First-principles data

rhombohedral ordered GaP0.5As0.5 (space group R3m), ordered R3m structure with 38% unlike-atom pairs by PET-MAD-S 1.6 (machine-learned potential) -> energy relative to the R3m order with 25% unlike pairs 0.741 meV/atom